Q: What does r2SCAN+D3(BJ)-ATM give for the Ba_Cs defect in tetragonal Cs2MoCl4Br2 [I4/mmm] (1/8 substitution)?
A: The net spin magnetization integrated over the cell is 9 μB and the largest on-site spin moment is 1.700 μB.

Q: What does DFT (r2SCAN) give for monoclinic Sn5GeSi5C [Cm]?
A: The average Sn nearest-neighbor distance is 2.456 Å and the average Ge nearest-neighbor distance is 2.075 Å.

Task: estimate the DFT (LDA) result for a neutral Nb-on-Te antisite (site 2 of 4) in NbW3Se4Te4 [Pm] (24-atom cell).
Answer: electronic density of states near the Fermi level (within about 0.4 eV) 0.452 states/eV per atom

Q: What does DFT (r2SCAN) give for tetragonal La3Fe2N3P2(1 0 0) surface [I4/mmm] (d_slab = 3.8 Å)?
A: The electronic density of states near the Fermi level (within about 0.2 eV) is 0.253 states/eV per atom, the spin polarization ratio near the Fermi energy is -47.03 % and the largest on-site spin moment is 2.550 μB.

Task: estimate the DFT (r2SCAN) result for the Va_Si (q = 0) defect (site 1 of 8) in monoclinic TiV2WSi8 [P2] (36-atom simulation cell).
Answer: electronic density of states near the Fermi level (within about 0.4 eV) 0.402 states/eV per atom

Task: estimate the mBEEF result for the Zr_Hf defect in hexagonal Hf3N [P6_322] (1/18 substitution).
Answer: electronic density of states near the Fermi level (within about 0.4 eV) 0.509 states/eV per atom

Task: estimate the DFT-PBEsol result for the Vac_P (q = 0) defect (5-fold site) in triclinic ordered InP0.5Sb0.5 [P-1] (pure-element reservoirs, 36-atom supercell).
Answer: defect formation enthalpy ΔH_f 0.8 eV

Task: estimate the AM05 result for the Vac_Ta (q = 0) defect (site 2 of 5) in monoclinic ordered Ta1.25Nb0.75C [Cm] (pure-element reservoirs, 36-atom supercell) (remark: doubtful: it includes the strain energy of another functional's geometry).
Answer: defect formation enthalpy ΔH_f 5.8 eV

Task: estimate the HISS result for a (11-20) slab of FrCrSe2 (thickness: approx. 8 Å, indexing: ordered cell, substitution: Na for outermost Fr).
Answer: E_vac − E_VBM 4.8 eV

Task: estimate the PBEsol+D3 result for a 2D slab of monoclinic ordered SnS0.5Se1.5 [Cm] (layer count 2) (remark: doubtful).
Answer: E_vac − E_VBM 6.0 eV

Q: What does r2SCAN+rVV10 give for rhombohedral Nb2Co3Zn2(0001) surface [R-3m] (d_slab = 12.6 Å)?
A: The theoretical band-gap energy is 0.0 eV.

Task: estimate the PET-OMAD-S (machine-learned potential) result for monoclinic W3Mo2Ge2Si8 [C2/m].
Answer: cell volume per atom 14 Å^3/atom

Q: What does DFT (r2SCAN) give for Ba2NiSbO6 [Fm-3m]?
A: The bulk modulus is 153 GPa.

Q: What does HISS give for monoclinic CsAuSe3(0 1 0) surface [C2/c] (d_slab = 13.1 Å)?
A: The theoretical E_g (direct) is 2.680 eV.

Task: estimate the hybrid DFT (HSE06) result for a neutral Ru-on-Cu antisite (site 3 of 3) in Ti6RuCu5 [Cm] (36-atom cell).
Answer: electronic density of states near the Fermi level (within about 0.4 eV) 0.545 states/eV per atom

Q: What does DFT-PBEsol give for the Va_Ni (q = 0) defect (next to 2 Ni, 4 V and 6 Zr) in orthorhombic ZrVNi [Amm2] (36-atom simulation cell)?
A: The electronic density of states near the Fermi level (within about 0.4 eV) is 1.229 states/eV per atom.

Task: estimate the DFT-PBEsol result for Gd substituting for La in MgLa2GeO6 [R-3] (1 in 6).
Answer: net spin magnetization integrated over the cell 7 μB and largest on-site spin moment 6.790 μB

Task: estimate the PBEsol+DMFT result for the As_Fe defect in L21 Co2FeSi (1/8 substitution).
Answer: maximum dynamically screened moment of a d shell in the paramagnetic state 2.511 μB and max. instantaneous d moment 2.716 μB

Q: What does SCAN give for tetragonal RbNaO(1 0 0) surface [P4/nmm] (d_slab = 10.1 Å)?
A: The E_vac − E_VBM is 2.5 eV.

Task: estimate the MACE-MPA-0 (machine-learned potential) result for the Rh_Co defect (6-fold site) in hexagonal YCo4Al [P-6m2] (1/24 substitution).
Answer: ΔE_sub -0.4 eV

Task: estimate the DFT-PBEsol result for orthorhombic NbRhNi2 [Pmmn].
Answer: electronic density of states near the Fermi level (within about 0.2 eV) 0.473 states/eV per atom, Voigt–Reuss–Hill shear modulus 99.85 GPa, Hill Young's modulus E_H 264.1 GPa, VRH Poisson's ratio 0.323, longitudinal wave velocity of the polycrystalline aggregate 6.108 km s⁻¹ and transverse wave speed c_T in a polycrystalline solid 3.125 km s⁻¹

Task: estimate the DFT-PBEsol result for GaAl2As3 [P3m1].
Answer: cell volume per atom 23 Å^3/atom

Q: What does B1WC give for the Sb_In (q = 0) defect (site 3 of 6) in monoclinic ordered InAs0.5Sb0.5 [Pm] (24-atom simulation cell)?
A: The theoretical occupied-unoccupied gap is 0.000 eV.

Task: estimate the PET-MAD-S 1.6 (machine-learned potential) result for monoclinic ZnGa2PoTe3 [Cm].
Answer: Voigt–Reuss–Hill shear modulus 21.23 GPa, Hill Young's modulus E_H 52.69 GPa, highest Γ-point phonon frequency of the simulation cell 219.1 cm-1, ΔE_mix vs. Fmm2 ZnGa2Po4 and Fmm2 ZnGa2Te4 8.058 meV per atom, VRH Poisson's ratio 0.241 and longitudinal wave velocity of the polycrystalline aggregate 3.200 km s⁻¹

Task: estimate the HISS result for orthorhombic Sc2BiSbO8(0 1 0) surface [Cmmm] (d_slab = 10.4 Å).
Answer: E_vac − E_VBM 9.2 eV

Q: What does DFT-PBEsol give for the B_N defect (next to 3 Ta and 3 V) in hexagonal Ta2NbVN4 [P-6m2] (1/16 substitution) (remark: doubtful)?
A: The net spin magnetization integrated over the cell is 0.109 μB and the largest on-site spin moment is 0.023 μB.

Task: estimate the DFT (r2SCAN) result for monoclinic HfTi5C3 [C2/m].
Answer: cell parameter a 9.700 Å, lattice parameter b 7.075 Å and c-axis lattice parameter 7.971 Å

Task: estimate the hybrid DFT (HSE06) result for Br substituting for I in a sheet of ThNI (25% Br).
Answer: distance between the outermost atomic planes 6.325 Å, average distance from the impurity site to the 13 nearest atoms 3.684 Å and per-atom area change ΔA/A_0 -0.929 %

Task: estimate the hybrid DFT (HSE06) result for the Vac_N (q = 0) defect (next to 2 Al and 4 Sc) in monoclinic YSc4AlN6 [Cm] (pure-element reservoirs, 24-atom supercell) (remark: doubtful: it includes the strain energy of another functional's geometry).
Answer: defect formation enthalpy ΔH_f 3.6 eV

Task: estimate the N12 result for a vanadium-on-zinc substitution in spinel ZnGa2O4 (1/4 substitution) (remark: doubtful: it includes the strain energy of another functional's geometry).
Answer: ΔE_sub 1.2 eV

Q: What does MACE-MPA-0 (machine-learned potential) give for rhombohedral Pd6Ga6AlCd2 [R-3]?
A: The cell volume per atom is 18 Å^3/atom.

Task: estimate the r2SCAN+SOC result for rhombohedral Ta4GaTeSe3S4 [R3m].
Answer: cell volume per atom 22 Å^3/atom